Simulation summary

a-SiO2 with a surface OH coverage of 4.1 per nm², reaction O-H* + Zr(NMe2)4 → O-Zr(NMe2)3* + HNMe2 (Zr(NMe2)4 = tetrakis(dimethylamido)zirconium) at a full inhibitor layer of bis(dimethylamino)dimethylsilane (bound by SiMe2(NMe2)2 + H* → SiC4H12N* + C2H7N; 2.1 per nm²), supercell area 1.45 nm², p_gas = 10 Pa; transition-state theory on r2SCAN+rVV10 (remark: not checked against measurements; one patch of a glass that a learned potential made; the slab has a lower form; with estimated vibrations); lg(r_net / s⁻¹) per site, competing pathways excluded, T = 150 °C: -3.1; lg(r_net / s⁻¹) per site, competing pathways excluded, T = 250 °C: -3.5; lg(r_net / s⁻¹) per site, competing pathways excluded, T = 350 °C: -3.7
amorphous Si3N4 surface with 4.3 NH2 nm⁻² and 4.3 NH nm⁻², reaction N-H* + SiH3(NiPr2) → N-SiH3* + HNiPr2 (SiH3(NiPr2) = (diisopropylamino)silane), supercell area 1.16 nm², p_gas = 10 Pa; transition-state theory on optB88-vdW//r2SCAN+rVV10 (remark: r2SCAN+rVV10 missed its lab check on sticking probabilities; a lower path may exist; its edge-sharing tetrahedra may be unusually reactive; one patch of a glass that a learned potential made; the slab has a lower form); lg(r_net / s⁻¹) per site, competing pathways excluded, T = 150 °C: -7.0; lg(r_net / s⁻¹) per site, competing pathways excluded, T = 250 °C: -6.1; lg(r_net / s⁻¹) per site, competing pathways excluded, T = 350 °C: -5.5; lg(r_net / s⁻¹) per site, competing pathways excluded, T = 450 °C: -5.0
bare Ru(0001), reaction Ru(tmm)(CO)3 → C7H5O3Ru* + H* (by C-H scission; Ru(tmm)(CO)3 = tricarbonyl(trimethylenemethane)ruthenium) at a full inhibitor layer of butanethiol (bound by BuSH → C4H9S* + ½ H2; 5.7 per nm²), 1.57 nm² cell, gas at 10 Pa; transition-state theory on optB88-vdW//r2SCAN+rVV10 (remark: not checked against measurements; from a constrained structure, not a true saddle; the final products' energy is unknown; the inhibitors move aside, over an unknown barrier; with estimated vibrations); lg(r_net / s⁻¹) per site, competing pathways excluded, T = 150 °C: -54.8; lg(r_net / s⁻¹) per site, competing pathways excluded, T = 250 °C: -44.6; lg(r_net / s⁻¹) per site, competing pathways excluded, T = 350 °C: -37.6